Calculated properties

When two-step thermal ALD of Ir on the Ir(111) substrate (A: Ir(Me-amd)(CO)₂, B: CH₃OH) (doses: 10 Pa for 2 s then 100 Pa for 10 s, with 5 s purges, Me-amd: N,N'-dimethylacetamidinate) is calculated with a mean-field microkinetic model on RPBE//rev-vdW-DF2 (worse than guessing on published processes) (remark: this model missed its lab check; the model has no sink for the precursor's carbon, so any that stays limits growth; unlimited, CVD-like growth from an endless supply of gas, with solid C favoured; not yet steady), the net growth per cycle (GPC) of Ir at 200 °C is 0.22 atoms/nm².